B2 ScZn (Pm-3m) by PBEsol -> bulk modulus 84 GPa